Calculated properties

Within HSE06, TlVO5Se (Pna2_1) is found to have a calculated band gap of 3.51 eV.